* orthorhombic CaSn5O11 (Cmcm): DFT (r2SCAN) shear modulus 59 GPa, Young's modulus 158 GPa
* (1-12) triclinic Hf3SnO8 surface (P-1): DFT (r2SCAN) surface energy 1.32 J/m²
* orthorhombic Ca3Mo2O7 (Cmc2_1): Meep, on r2SCAN with the gap of HSE06 wire-grid extinction ratio at 248 nm 9.0 dB, wire-grid transmittance at 248 nm 71 %
* GaSb2Te4 (R-3m), (0001) surface: r2SCAN+rVV10 surface energy 0.18 J/m²
* rhombohedral Tl3PrS3 (R-3): hybrid DFT (HSE06) (remark: 4f levels left out) calculated band gap 2.20 eV
* PbZr2O6 (P-31m): DFT (r2SCAN) magnetic moment 0.00 μB per atom
* (130) orthorhombic Hf3CAs surface (Cmcm): DFT (r2SCAN) surface energy 1.69 J/m²
* alpha-germanium monosulfide: phonons at Γ and the response to a field (r2SCAN+rVV10) static permittivity, as AMSET was given it 18.0, polar phonon's effective energy 36 meV
* orthorhombic BaAuSn (Imm2): DFT (r2SCAN) formation energy -0.81 eV per atom
* orthorhombic Th6NiC4 (Cmcm): DFT (r2SCAN) phonon-limited resistivity at 300 K 113.7 μΩ cm
* YRh4Ge2 (Pnma), (001) surface: DFT (r2SCAN) work function 4.32 eV
* rhombohedral Sc3VO6 (R-3): DFT (r2SCAN) density 4.08 g/cm³, energy above competing phases 10 meV/atom, cohesive energy 6.93 eV/atom
* rhombohedral RbSbF6 (rubidium hexafluoroantimonate) (R-3): r2SCAN+rVV10 shear modulus 13 GPa, Young's modulus 32 GPa
* tetragonal Ag3Ga3SiSe8 (P-4): hybrid DFT (HSE06) volume 25.4 Å³ per atom
* hexagonal lanthana (P-3m1): hybrid DFT (HSE06) lattice thermal conductivity along a at 300 K by the Boltzmann equation in HSE06 3.44 W/(m K), lattice thermal conductivity along b at 300 K by the Boltzmann equation in HSE06 3.44 W/(m K), lattice thermal conductivity along c at 300 K by the Boltzmann equation in HSE06 3.26 W/(m K), free path beyond which half of the heat is carried at 300 K by the Boltzmann equation in HSE06 9.3 nm, mean lattice thermal conductivity with one isotope of each element at 300 K by the Boltzmann equation in HSE06 3.38 W/(m K), share of the heat-carrying phonons' scattering that is by four-phonon collisions at 300 K by the Boltzmann equation in HSE06 20.3 %
* cubic La4AgTe3 (Pm-3m): DFT (r2SCAN) calculated band gap 0.00 eV
* monoclinic Pb2P3O10 (Cm): DFT (r2SCAN) density 5.55 g/cm³, energy above competing phases 64 meV/atom, cohesive energy 4.98 eV/atom, states at Fermi level 0.32 per eV per atom
* (01-12) rhombohedral Zn2ScSbO6 surface (R3): DFT (r2SCAN) (remark: may be polar) surface energy 1.53 J/m²
* orthorhombic Mn2TiO4 (manganese orthotitanate) (Pnma): r2SCAN+U magnetic moment 0.00 μB per atom; vs measured: Mn2TiO4 (β, Fd-3m): saturation moment per atom 0.071 μB
* orthorhombic BaIn2 (Imma): DFT (r2SCAN) volume 32.6 Å³ per atom
* Ti3CAs (Cmcm): DFT (r2SCAN) shear modulus 112 GPa, Young's modulus 277 GPa
* hexagonal Sc2AsSe (P6_3/mmc): r2SCAN+rVV10 magnetic moment 0.00 μB per atom
* ZnMnF6 (R-3), temperature: 300: hybrid DFT (HSE06) share of the heat-carrying phonons' scattering that is by four-phonon collisions at 300 K by the Boltzmann equation in HSE06 19.4 %, free path beyond which half of the heat is carried at 300 K by the Boltzmann equation in HSE06 12.6 nm
* orthorhombic NaTiF4 (Pbcn): r2SCAN+U density 3.08 g/cm³, energy above competing phases -24 meV/atom